Simulation summary

TM gives a Fe dopant on an Al site in cubic AlSb (space group F-43m) (sublattice concentration 1/27) a total spin moment per cell of 5.005 μ_B and a largest on-site spin moment of 3.412 μ_B.
SevenNet-0+D3(BJ) (machine-learned potential) predicts that triclinic ordered Cu<sub>2</sub>GeSe<sub>2.5</sub>S<sub>0.5</sub> (space group P1) has a speed of sound (shear waves, polycrystal) of 1.633 km s⁻¹ and a Debye temperature derived from elastic moduli of 200.5 K.
MACE-MPA-0 (machine-learned potential) gives hexagonal CoCu<sub>3</sub> (space group P-6m2) a lowest ω<sub>opt</sub>(Γ) (< 0 if imaginary) of 75.20 cm-1.
DFT (r2SCAN) predicts that cubic Pt<sub>3</sub>Al (space group Pm-3m) has a ν (Hill average) of 0.320, an aggregate compressional wave velocity V<sub>P</sub> of 4.706 km s⁻¹, a speed of sound (shear waves, polycrystal) of 2.421 km s⁻¹ and a Debye temperature derived from elastic moduli of 329.4 K.
HISS predicts that an I dopant on a Te site (site 1 of 3) in trigonal Hf<sub>2</sub>TiTe<sub>6</sub> (space group P-3m1) (sublattice concentration 1/24) has an average DOS within approximately ±0.4 eV of the Fermi level of 0.233 states/eV per atom.
DFT (PBEsol) gives an Au dopant on an Ag site in rhombohedral KAgF<sub>6</sub> (space group R-3m) (sublattice concentration 1/4) a substitution energy of -1.4 eV.
DFT (PBEsol) gives S substituting for O in H2Cu3O2F4 (space group P21/c) (1 in 8) (remark: not the ground state) a substitution energy of 2.4 eV.
DFT (LDA) predicts that a Bi dopant on a Sn site in cubic La<sub>6</sub>Sn<sub>2</sub>NO (space group Fm-3m) (sublattice concentration 1/8) has an average DOS within approximately ±0.4 eV of the Fermi level of 0.855 states/eV per atom.
hybrid DFT (HSE06) gives Ge substituting for Si (4-fold site) in Sr2MgAu4Si3 (space group P-4m2) (1 in 12) an average DOS within approximately ±0.4 eV of the Fermi level of 0.319 states/eV per atom.
r²SCAN+SOC predicts that a Be dopant on a Si site in trigonal TaSi<sub>2</sub> (space group P3<sub>2</sub>12) (sublattice concentration 1/18) has an average DOS within approximately ±0.4 eV of the Fermi level of 0.259 states/eV per atom.
DFT (LDA) gives triclinic Zr<sub>10</sub>Mo<sub>10</sub>B<sub>2</sub>C<sub>13</sub> (space group P1) (long dopant–dopant distance) an average DOS within approximately ±0.4 eV of the Fermi level of 0.454 states/eV per atom.
PET-OMAD-S (machine-learned potential) gives an Y dopant on a Hf site in trigonal ordered Hf<sub>0.5</sub>Zr<sub>0.5</sub>As<sub>0.5</sub>P<sub>0.5</sub> (space group P-3m1) (sublattice concentration 1/8) a substitution energy of -0.3 eV.
hybrid DFT (HSE06) gives a (100)-oriented surface of tetragonal ordered CdS<sub>0.8</sub>Te<sub>0.2</sub> (space group I-4m2) (film thickness 8.5 Å) a calculated direct band gap of 1.798 eV. Measurements on CdS0.8Te0.2 (alloy, wurtzite, P63mc) find an optical gap of 2.0 eV (film, direct allowed transition, optical transmission).
HISS gives a (100)-oriented surface of tetragonal LaFeSi<sub>3</sub> (space group I4mm) (film thickness 4.1 Å) a magnetic moment per atom of 0.6 μB per atom.
DFT (PBEsol) predicts that a (11-20)-oriented surface of trigonal PbMn<sub>2</sub>Cl<sub>6</sub> (space group P-31m) (film thickness 12.9 Å) has an E<sub>surf</sub> of 0.2 J/m2.
DFT (r2SCAN) gives cubic Sc<sub>2</sub>IrAl (space group Fm-3m) a unit-cell edge length a of 6.569 angstrom.
MACE-MPA-0 (machine-learned potential) gives monoclinic Ti<sub>8</sub>Al<sub>2</sub>C<sub>3</sub>NO<sub>2</sub> (space group Cm) an E<sub>form</sub> of -1.4 eV atom⁻¹.
r²SCAN+SOC predicts that a Bi dopant on a Sb site in orthorhombic HfPdSb (space group Pnma) (sublattice concentration 1/8) has an average DOS within approximately ±0.4 eV of the Fermi level of 0.378 states/eV per atom.
BEEF-vdW gives the (100) surface of Pd4Au3Al (space group I4/mmm) (10.2 Å film) (remark: doubtful: it includes the strain energy of another functional's geometry) an E<sub>surf</sub> of 1.2 J/m2.
hybrid DFT (HSE06) predicts that Ag5Al2 (space group I4/mmm) has a calculated bandgap energy of 0.0 eV.
DFT (PBEsol) gives a Pd dopant on a Zn site in zinc-blende ZnTe (sublattice concentration 1/16) (remark: doubtful: the moment doesn't fit the electron count, so bands are partly filled on this k-mesh) a calculated largest gap near E<sub>F</sub> of 0.847 eV and a calculated HOMO-LUMO gap of 0.000 eV. Experiment gives undoped ZnTe (F-43m) a band gap of 2.26 eV (298 K).
DFT (PBEsol) gives Hf2TaC2N (space group P3m1) an elastic constant C<sub>33</sub> of 501.4 GPa, an elastic constant C<sub>44</sub> of 216.9 GPa, a ν (Hill average) of 0.222, an aggregate compressional wave velocity V<sub>P</sub> of 6.267 km s⁻¹, a speed of sound (shear waves, polycrystal) of 3.748 km s⁻¹ and a Debye temperature derived from elastic moduli of 546.0 K.
DFT (r2SCAN) predicts that a Ge dopant on a B site in orthorhombic Ba<sub>4</sub>B<sub>2</sub>N<sub>4</sub>O (space group Cmce) (sublattice concentration 1/8) has a substitution energy of 4.3 eV.
DFT (LDA) predicts that a (11-20)-oriented surface of trigonal HgZn<sub>2</sub>S<sub>3</sub> (space group P3m1) (film thickness 3.9 Å) has an EA of 3.5 eV.